Computed values

| Crystal | Case | Theory | Remark | Result |
|---|---|---|---|---|
| OH-terminated amorphous TiO2 (4.1 OH nm⁻²) | reaction O-H* + MoO2Cl2 → O-MoO2Cl* + HCl, 1.46 nm² cell | r2SCAN+rVV10 | one patch of a glass that a learned potential made | Bader charge of the reacting H atom at the transition state 0.48 e; Bader charge of the reacting Mo atom at the transition state 2.61 e; Bader charge of the reacting Cl atom at the transition state -0.54 e |
| amorphous-phase Ga2O3 | Ga atom (bonded to 5 O; to 4 O without the defect; 3.77 Å from the defect) at an O vacancy holding one H (charge +1; as H on metal; the missing O was bonded to 3 Ga; nearest metals Ga at 1.7 Å, Ga at 1.9 Å, Ga at 2.1 Å, Ga at 3.3 Å and Ga at 3.4 Å) | LAK on r2SCAN geometries | such values missed their lab check; a learned potential made the glass | quadrupole coupling C_Q of ⁷¹Ga 7.9 MHz |